Simulation summary

optB88-vdW//r2SCAN+rVV10 run on amorphous TiO2 surface bearing 4.1 OH groups per nm², reaction MoCl5 → MoCl4* + Cl* at a full inhibitor layer of acetic acid (bound by AcOH + OH* → C2H3O2* + H2O; 4.1 per nm²), less one molecule per cell,, supercell area of 1.46 nm² (remark: not checked against measurements; one patch of a glass that a learned potential made) finished: apparent barrier (transition state vs. separated reactants) = -0.50 eV, activation energy from the adsorbed state = 0.75 eV, TS energy on the inhibited surface relative to that on the uninhibited surface, each at its best site = 0.80 eV, reaction energy from the separated reactants to the adsorbed products = -0.81 eV